Calculated properties

Calculations on a (1 1 1)-oriented monoclinic Ag2Ti2VO10P surface (No. 5) with r2SCAN+rVV10 yield a surface formation energy of 0.92 J/m². Calculations on a (11-20)-oriented trigonal Cd2YKTe4 surface (No. 164) with r2SCAN+rVV10 yield a surface formation energy of 0.49 J/m². Calculations on the (21-30) facet of hexagonal magnesium selenide (MgSe) (No. 194) with r2SCAN+rVV10 yield a surface formation energy of 0.77 J/m². Calculations on a (1 0 0)-oriented rock salt tin arsenide surface with DFT-r2SCAN yield a surface formation energy of 0.38 J/m². With DFT-r2SCAN, we obtain for a (0001)-oriented rhombohedral MoSm6O12 surface (No. 148) a surface formation energy of 0.83 J/m². With DFT-r2SCAN, we obtain for a (0 2 1)-oriented orthorhombic AlGaCdSiAs4 surface (No. 17) (remark: may be polar) a surface formation energy of 0.71 J/m². With DFT-r2SCAN, we obtain for a (1 1 0)-oriented tetragonal SnMg2GeP4 surface (No. 82) a surface formation energy of 0.81 J/m². With DFT-r2SCAN, we obtain for a (2 0 1)-oriented tetragonal BiSr3F4 surface (No. 123) a surface formation energy of 0.61 J/m². Calculations on a (10-11)-oriented hexagonal CuPdBa surface (No. 187) with DFT (LDA) yield a surface formation energy of 0.76 J/m². Calculations on a (3 3 1)-oriented cubic HfFe2Ge surface (No. 225) (no spin) with r2SCAN+rVV10 yield a surface formation energy of 3.15 J/m². With r2SCAN+rVV10, we obtain for a (01-12)-oriented trigonal InBiS2 surface (No. 164) a surface formation energy of 0.21 J/m². With DFT-r2SCAN, we obtain for a (10-11)-oriented hexagonal Hg5Ba surface (No. 191) a surface formation energy of 0.40 J/m². Calculations on the (1 0 2) facet of paracelsian (barium aluminosilicate) with DFT-r2SCAN yield a surface formation energy of 0.95 J/m². Calculations on a (0 1 0)-oriented orthorhombic Sr2OCl2 surface (No. 72) with DFT-r2SCAN yield a surface formation energy of 0.35 J/m². With DFT-r2SCAN, we obtain for the (010) surface of NbMo6N4 (C2/m) a surface formation energy of 2.15 J/m². With DFT-r2SCAN, we obtain for the (10-13) facet of trigonal yttrium titanium tantalate (YTiTaO6) (No. 147) a surface formation energy of 1.12 J/m². Calculations on the (0 1 1) facet of orthorhombic copper germanium telluride (Cu2GeTe3) (No. 62) with DFT-r2SCAN yield a surface formation energy of 0.28 J/m². With r2SCAN+rVV10, we obtain for the (02-23) surface of In8SbP7 (P3m1) a surface formation energy of 0.83 J/m². With DFT-PBEsol, we obtain for the (210) surface of BaPd5Sb4 (I-4) a surface formation energy of 0.60 J/m². With r2SCAN+rVV10, we obtain for a (1 1 2)-oriented tetragonal Al2In4CdAs4Se4 surface (No. 119) (remark: may be polar) a surface formation energy of 0.68 J/m². Calculations on the (010) surface of NF3 (P-1) with r2SCAN+rVV10 yield a surface formation energy of 0.09 J/m². Calculations on a (0001)-oriented rhombohedral CrGaSe2 surface (No. 166) with DFT-r2SCAN yield a surface formation energy of 0.16 J/m². Calculations on the (118) surface of TiAl3 (I4/mmm) with DFT-r2SCAN yield a surface formation energy of 1.55 J/m². Calculations on a (1 1 0)-oriented tetragonal TiPt2O6 surface (No. 136) with r2SCAN+U yield a surface formation energy of 1.45 J/m². Calculations on a (0 0 1)-oriented orthorhombic InCo2P surface (No. 59) (no spin) with DFT-r2SCAN yield a surface formation energy of 1.22 J/m². Calculations on the (20-21) surface of Mn3Pt (P63/mmc) with DFT-r2SCAN yield a surface formation energy of 1.61 J/m². With DFT-r2SCAN, we obtain for a (0 0 1)-oriented tetragonal CuScSi2As4 surface (No. 82) (remark: may be polar) a surface formation energy of 0.81 J/m². Calculations on a (0 0 1)-oriented monoclinic SnSb4As3 surface (No. 6) with DFT-r2SCAN yield a surface formation energy of 0.15 J/m². With DFT-r2SCAN, we obtain for a (3 1 0)-oriented tetragonal TaSc4N5 surface (No. 87) a surface formation energy of 1.49 J/m². Calculations on a (10-11)-oriented hexagonal Ag2Zr surface (No. 191) with DFT-r2SCAN yield a surface formation energy of 1.41 J/m². Calculations on a (0 0 1)-oriented tetragonal AgBaLiSiTe4 surface (No. 82) with DFT-r2SCAN yield a surface formation energy of 0.33 J/m². With DFT-r2SCAN, we obtain for the (010) surface of Ca2Cu9Au (Pmmm) a surface formation energy of 1.11 J/m².